{"formula": "SrTiO3(110) on LaTaO4(100)", "xc": "r2SCAN+rVV10", "ideal work of separation (W_sep) [J m⁻²]": 1.25, "shortest nearest-neighbour distance across the interface [angstrom]": 2.37, "interface dipole (ID) [eV]": 0.165}
{"formula": "Sr3GeO(010) on Bi12SiO20(100)", "xc": "r2SCAN+rVV10", "ideal work of separation (W_sep) [J m⁻²]": 1.54, "shortest nearest-neighbour distance across the interface [angstrom]": 2.18, "interface dipole (ID) [eV]": -1.91}
{"formula": "Hf6CoGeSb", "sg": "P-6", "case": "(11-20) surface, no spin", "xc": "r2SCAN", "surface energy per unit area [J m⁻²]": 1.80}
{"formula": "Ca2MgCdZr2Ti2O12", "sg": "P42, no. 77", "xc": "r2SCAN", "magnetization M [Bohr magnetons per atom]": 0.00}
{"formula": "Fm-3m BaF2(111) on P63/mmc Al5C3N(0001)", "xc": "r2SCAN+rVV10", "ideal work of separation (W_sep) [J m⁻²]": 0.596, "shortest nearest-neighbour distance across the interface [angstrom]": 1.91, "interface dipole (ID) [eV]": -1.35}
{"formula": "Hf3V3BeGe2", "sg": "P-62m, no. 189", "xc": "PBEsol", "incompressibility [GPa]": 158}
{"formula": "Pnma SrSnO3(001) on R-3 CaSnO3(10-14), fit 2", "xc": "r2SCAN+rVV10", "ideal work of separation (W_sep) [J m⁻²]": 2.02, "shortest nearest-neighbour distance across the interface [angstrom]": 2.06, "interface dipole (ID) [eV]": -0.452}
{"formula": "BaHfN2(001) on top of LiF(100)", "xc": "r2SCAN+rVV10 with HSE06 band edges", "E_v(film) - E_v(substrate) [eV]": 6.02, "E_c(film) - E_c(substrate) [eV]": -3.69}
{"formula": "ThO2(111) on BaZnO2(10-10)", "xc": "r2SCAN+rVV10", "ideal work of separation (W_sep) [J m⁻²]": 1.00, "shortest nearest-neighbour distance across the interface [angstrom]": 1.95, "interface dipole (ID) [eV]": -0.104}
{"formula": "MgZr3N", "sg": "Pm-3m, no. 221", "xc": "BEEF-vdW", "average volume per atom [Å³/atom]": 18.6}
{"formula": "R-3c Ga2O3(01-12) on I41/amd SrCu2O2(100)", "xc": "r2SCAN+rVV10 with HSE06 band edges", "E_v(film) - E_v(substrate) [eV]": -2.01, "E_c(film) - E_c(substrate) [eV]": -0.468}
{"formula": "Mg(0001) on Ge(111)", "xc": "r2SCAN+rVV10", "remark": "this method failed a lab check: work of separation", "ideal work of separation (W_sep) [J m⁻²]": 1.57}